strontium cadmium arsenide (Sr2CdAs2) (space group Cmc21) was studied in HSE06+D3, where its theoretical E_gap equals 1.40 eV.